TASK gives O vacancy with added S near the amorphous HfO<sub>2</sub>/amorphous In<sub>3</sub>GaZn<sub>2</sub>O<sub>8</sub> interface (0.1 angstroms inside the HfO<sub>2</sub> (amorphous) from interface 1) (remark: one site in one model; one charge is only metastable; the glass itself may hold the carrier; the defect moves or rebonds away from this site; includes a wider rearrangement of the stack; its depth differs with its charge; the same calculation in HSE06 missed its lab check) a (+5/+4) charge transition level above the a-In<sub>3</sub>GaZn<sub>2</sub>O<sub>8</sub> VBM of -0.33 eV. TASK gives interstitial oxygen near the interface between amorphous Al<sub>2</sub>O<sub>3</sub> and the underlying amorphous In<sub>3</sub>GaZn<sub>2</sub>O<sub>8</sub> (in a-In<sub>3</sub>GaZn<sub>2</sub>O<sub>8</sub> 2.4 Å from interface 1, nearest neighbours 2 Ga + 1 O when q = +2, 2 Ga + 1 Zn when q = -2) (remark: one site in one model; the glass itself may hold the carrier; the defect moves or rebonds away from this site; the same calculation in HSE06 missed its lab check) a (+1/0) charge transition level above the a-In<sub>3</sub>GaZn<sub>2</sub>O<sub>8</sub> VBM of 0.17 eV.